{"formula": "AlN (aluminum nitride)", "case": "+1.2% uniaxial strain along [0001]", "xc": "WC", "computed band-gap energy [eV]": 4.12, "experiment": "unstrained AlN (wurtzite, P63mc): band gap 6.2 eV (298 K)"}
{"formula": "Pb2ZrSnO6 (lead zirconium tin oxide)", "sg": "Amm2", "xc": "HSE06@PBE", "computed band-gap energy [eV]": 3.63}
{"formula": "ordered Sc0.5In0.25Ga0.25N", "sg": "C2", "xc": "LDA (VWN)", "computed band-gap energy [eV]": 1.16}
{"formula": "B1 CaS", "xc": "DFT-HSE06", "computed band-gap energy [eV]": 3.61, "experiment": "band gap 4.4 eV"}
{"formula": "H4CuO2Cl2", "sg": "C2/m", "xc": "HSE03", "remark": "not the ground state", "computed band-gap energy [eV]": 2.78}
{"formula": "GeSi2N4", "sg": "Pm", "case": "-2.4% biaxial strain in the (100) plane, other dimensions held", "xc": "DFT-r2SCAN", "computed band-gap energy [eV]": 4.41}
{"formula": "CsCl (cesium chloride)", "sg": "Pm-3m", "case": "on the lattice of CsBr", "xc": "HSE06@PBE", "computed band-gap energy [eV]": 5.94, "experiment": "unstrained CsCl (CsCl type, Pm-3m): band gap 8.3 eV (mostly low-temperature values)"}
{"formula": "ordered W0.25Mo0.75STe", "sg": "Pm", "xc": "GW (G₀W₀@PBEsol)", "computed band-gap energy [eV]": 0.88}
{"formula": "intermetallic MoAl5", "sg": "P6_322", "case": "-2% uniaxial strain along [0001]", "xc": "DFT-PBEsol", "computed band-gap energy [eV]": 0.00}
{"formula": "Mo3TiS5Se3", "sg": "P3m1", "xc": "HSEsol", "computed band-gap energy [eV]": 0.00}
{"formula": "Tl6SiGeF14", "sg": "Cmmm", "case": "at 6 GPa", "xc": "HSE06@PBE", "computed band-gap energy [eV]": 4.34}
{"formula": "Pb2ZrTiO6", "sg": "Pmm2", "xc": "PW91", "computed band-gap energy [eV]": 2.33}